Simulation summary

Calculations on an O atom (bonded to 1 In and 2 Ga; 2.68 Å from the defect) at an O vacancy holding one H (charge -1; as H on metal; the missing O was bonded to 1 In and 2 Ga; nearest metals Ga at 1.6 Å, Ga at 2.2 Å, In at 2.5 Å, Ga at 2.7 Å and Ga at 3.5 Å) in amorphous In-Ga-Zn-O (In:Ga:Zn = 2:3:1) with HSE06 on r2SCAN geometries (remark: such values missed their lab check; a learned potential made the glass; it may ionize in a larger cell; metals trap two of the electrons, and in HSE06 such forms are almost never as stable as charge +1) yield a quadrupole coupling C_Q of ¹⁷O of 5.95 MHz.
Calculations on Mo (Im3̄m) (in shear on (112) along [11-1], other stresses relaxed) with r²SCAN (remark: past the first instability in r2SCAN) yield a lowest phonon frequency (over a small supercell's wavevectors without the translations, negative if imaginary, at 28% shear strain) of -0.75 THz and a lowest phonon frequency (over a small supercell's wavevectors without the translations, negative if imaginary, at 31.5% shear strain) of -1.67 THz.
With transition-state theory on ωB97M-V//r2SCAN+rVV10, we obtain for the reaction Ru(chd)(CO)3 → RuC9H8O3(NH2)* (in which the surface's Si-N bond parts, with what it took from the surface in brackets; Ru(chd)(CO)3 = tricarbonyl(1,3-cyclohexadiene)ruthenium) at a full inhibitor layer of acetylacetone (enol) (bound by Hacac + NH2* → C5H7O2* + NH3; 3.4 per nm²), less one molecule per cell, on a-Si₃N₄ slab terminated by NH₂ (4.3 nm⁻²) and NH (4.3 nm⁻²) (1.16 nm² cell, gas at 10 Pa) (remark: not checked against measurements; a lower path may exist; its edge-sharing tetrahedra may be unusually reactive; one patch of a glass that a learned potential made; the slab has a lower form; with estimated vibrations) a log10 of the rate constant of the reaction from the adsorbed state in s⁻¹ (250 °C) of -6.8.
Calculations on MoCl5 adsorbed on 4H-SiC(0001), with one OH on each top Si atom (0.98 nm² cell) with transition-state theory on optB88-vdW//r2SCAN+rVV10 (remark: not checked against measurements; on the hexagonally stacked one of this polytype's two terraces) yield a log10 of the rate constant of molecular desorption in s⁻¹ (150 °C) of 11.0, a log10 of the rate constant of molecular desorption in s⁻¹ (250 °C) of 12.1 and a log10 of the rate constant of molecular desorption in s⁻¹ (350 °C) of 12.9.
Calculations on an isolated slab of 6 cation layers cleaved from bulk brookite TiO₂ parallel to (001) (indexed on a 9.2 × 5.4 × 5.1 Å cell, with 2 HF taken up on each face per 50 Å² cell) with r2SCAN+rVV10 (remark: not checked against measurements) yield a spacing between cation layers 1 and 2 (counted from the surface, mean of both faces) of 2.572 Å, a spacing between cation layers 2 and 3 (counted from the surface, mean of both faces) of 2.567 Å and a spacing between cation layers 3 and 4 (counted from the surface, mean of both faces) of 2.552 Å.
Calculations on aqueous Si-O scission with HF as the etching species (Si(OSiH₃)F₂-OSiH₃ cluster for SiO₂) (4 further explicit waters, etchant at 1 mol/L, an alternative to the lowest path found, associative path) with ωB97M-V/SMD//B3LYP-D4 (remark: this method missed its lab check) yield a Gibbs energy barrier at 25 °C (largest rise from the reactants or any minimum reached first) of 45.4 kJ/mol.
Calculations on the reaction C3H9OSi* + H2O → C3H10OSi + OH* at a full inhibitor layer of (dimethylamino)trimethylsilane (bound by SiMe3(NMe2) + H* → SiC3H9* + C2H7N; 2.7 per nm²) on a-MoO₃ with 4.1 OH/nm² (Mo native oxide model) (1.46 nm² cell) with ωB97M-V//r2SCAN+rVV10 (remark: r2SCAN+rVV10 missed its lab check on layers' densities and losses; one patch of a glass that a learned potential made) yield a reaction energy (from the separated reactants to the adsorbed products) of -0.01 eV, a reaction energy (from the separated reactants to the separated products) of 0.79 eV and a desorption energy of the gaseous product of 0.80 eV.
Calculations on Lu₂Ni₂Al (Immm) (r2SCAN structure, axes a < b < c) with r2SCAN + Boltzmann transport with a constant mean free path (remark: not checked against measurements) yield a transverse orbital magnetoresistance Δρ/ρ (averaged over three axes, with field times mean free path at 100 T nm) of 1.8 %, a transverse orbital magnetoresistance Δρ/ρ (averaged over three axes, with field times mean free path at 1000 T nm) of 43 %, a longitudinal orbital magnetoresistance Δρ/ρ (averaged over three axes, with field times mean free path at 100 T nm) of 0.94 % and a longitudinal orbital magnetoresistance Δρ/ρ (averaged over three axes, with field times mean free path at 1000 T nm) of 20 %.
Calculations on tetragonal (P42/nmc) ZrO2 with Ce on 12.5% of the cation sites (clamped to the polar phase's (001) plane at -2% biaxial strain, in its own lowest orientation, one quasi-random Zr28Ce4O64 cell) with LDA (remark: not checked against measurements) yield a mean optical permittivity of 5.92.
Calculations on a (110) superlattice of rock-salt MgO and BeO (4 and 2 cation planes in turn, stress-free, space group P21) with r2SCAN+rVV10 (remark: not checked against measurements) yield a mean bond length of Mg of 2.090 Å, a shortest bond of Mg of 2.013 Å, an effective coordination number of Mg of 5.8, a largest displacement of Mg from its ideal site of 0.35 Å, a mean bond length of Be of 1.550 Å and a shortest bond of Be of 1.529 Å.
With LC-ωPBE-D3(BJ)/SMD//B3LYP-D4, we obtain for the aqueous cleavage of the Si-O bond of Si(OH)3-OSi(OH)3 (a cluster model of SiO2) by F⁻ (2 further explicit waters, etchant at 1 mol/L, associative path) (remark: this method missed its lab check; the change with temperature is unreliable) a log10 of the Eyring rate per bond in s⁻¹ (80 °C, 1 mol/L of etchant) of 3.3.
With r2SCAN+rVV10, we obtain for an S atom (in a molecule with no bond to the surface; bonded to 3 O and C) of intact adsorbed MeSO3H on amorphous SiO2 with 4.1 Si-CH3 per nm² (coverage 0.69 per nm²) (remark: one small patch, and a learned potential made the glass) a shortest bond length S-O of 1.43 Å, a longest bond length S-O of 1.58 Å, a bond length S-C of 1.77 Å and a height above the adsorbate-free surface's top heavy atom of -1.0 Å.
With LC-ωPBE-D3(BJ)/SMD//B3LYP-D4, we obtain for the hydrolysis of the Si–Cl bond in SiH(SiH₃)₂–Cl (a cluster model of halogen-etched silicon) in aqueous solution (3 further explicit waters, in pure water, associative path) (remark: this method missed its lab check; rough, as its top isn't a saddle) a Gibbs energy barrier at 25 °C (largest rise from the reactants or any minimum reached first) of 27.7 kJ/mol and a log10 of the Eyring rate per bond in s⁻¹ (25 °C, in pure water) of 7.9.
Calculations on gaseous Y(OH)3 (name: trihydroxoyttrium) with CCSD(T)//ωB97X-D3(BJ) (remark: not checked against measurements; a structure keeps a stray imaginary mode) yield an adiabatic electron affinity of 0.38 eV and an anion vertical detachment energy of 0.55 eV.
With PBEsol ΔSCF on r2SCAN+rVV10 geometries, we obtain for a C atom (in C6H18HfN3; bonded to 3 H and N; C-N 1.46 Å) of the adsorbed product of the step Hf(NMe2)4 → Hf(NMe2)3* + NMe2* on clean AlN(101̄0) (coverage 1.08 per nm²) (remark: its lab check passed, but had no case like this; the product may have lower forms) a core-level C 1s binding energy (from the vacuum level of the adsorbate-free surface, calibrated to one measured line) of 290.29 eV.
Calculations on a C dangling bond (backed by three Si) with added H near the interface of nitrided SiO2 on the polar faces of 4H-SiC (1.0 Å into the 4H-SiC from interface 2, the C face, (000-1), of 4H-SiC against nitrided SiO2) with HSE06 (remark: one site in one model; a lower structure may be missing; this method missed its lab check) yield a passivation reaction energy (negative if exothermic) exchanging atoms with H2 molecules (Fermi level at mid-gap of 4H-SiC) of -2.05 eV.
With r²SCAN, we obtain for polar o-HfO₂ co-doped on the cation sublattice with Al (6.25%) and Nb (6.25%) ((001) film at -2% biaxial strain, one quasi-random Hf28Al2Nb2O64 cell, single domain, axis 1 the long one and 3 along the polarization as counted from fluorite) (remark: not checked against measurements) an elastic constant C44 of 96 GPa, an elastic constant C55 of 96 GPa and an elastic constant C66 of 134 GPa.
Calculations on the gas-phase dissociative electron attachment e⁻ + HfO2 → HfO + O⁻ with CCSD(T)//ωB97X-D3(BJ) (remark: not checked against measurements) yield a thermochemical threshold energy at 0 K of 3.92 eV.
With r²SCAN, we obtain for silicon-doped wurtzite Al₀.₇₅Sc₀.₂₅N (6.25% of the cation sites) with 2.08% compensating cation vacancies ((0001) film at +1% biaxial strain, one quasi-random Al32Sc12Si3N48 cell) (remark: not checked against measurements) a static permittivity perpendicular to c (at fixed strain) of 9.45 and a static permittivity along c (at fixed strain) of 12.77.
With optB88-vdW//r2SCAN+rVV10, we obtain for the reaction MoCl5 → MoCl4* + Cl* at a full inhibitor layer of 1,3-diisopropylimidazol-2-ylidene (bound by IiPr → C9H15N2* + ½ H2; 1.3 per nm²) on bare (110) face of tungsten (1.48 nm² cell) (remark: not checked against measurements; other bonds change too; the inhibitors move aside, over an unknown barrier) a reaction energy (from the separated reactants to the adsorbed products) of -6.02 eV.
Calculations on the O-site N dopant in a-InGaZnO₄ (at an O site originally bonded to Zn at 1.92 Å, Zn at 1.95 Å, In at 2.09 Å, Zn at 2.22 Å) with HSE06 (relaxed in HSE06) (remark: a learned potential made the glass; not checked against measurements, and a related check on crystals missed; the RPA puts such levels lower in energy; one site in one model) yield a transition level below conduction band (+1/-1) of 0.79 eV.
Calculations on the Zr–O scission reaction between HF and a water-solvated zirconium silicate cluster (Zr(OH)₃-OSi(OH)₃) (3 further explicit waters, etchant at 1 mol/L, a path on which the metal first binds the new group) with ωB97M-V/SMD//B3LYP-D4 (remark: this method missed its lab check; includes the metal's uptake of water; the metal may hold too few waters; forms with a further bridge, which can be much lower, were left out) yield an electronic energy of the reactant complex relative to the separated reactants of -133.1 kJ/mol, an electronic energy of the first transition state relative to the separated reactants (Zr-F forms) of -105.5 kJ/mol, an electronic energy of the first intermediate relative to the separated reactants (with the bond whole and a new group other than water on the metal) of -163.2 kJ/mol, an electronic energy of the second transition state relative to the separated reactants (2 H transfers) of -108.1 kJ/mol, an electronic energy of the second intermediate relative to the separated reactants (with the bond whole and a new group other than water on the metal) of -127.4 kJ/mol and an electronic energy of the third transition state relative to the separated reactants (Zr-O breaks) of -107.9 kJ/mol.
With HSE06, we obtain for the point defect Fᵢ in GeAsSe (Pnna) a distance from the F atom to its nearest neighbour, As (charge +1) of 1.75 Å and a distance from the F atom to its nearest neighbour, Ge (charge -1) of 1.90 Å.
Calculations on the gas-phase dissociative electron attachment e⁻ + CFBrI → CFI + Br⁻ with ωB97M-V//ωB97X-D3(BJ) (remark: not checked against measurements) yield a thermochemical threshold energy at 0 K of -1.26 eV.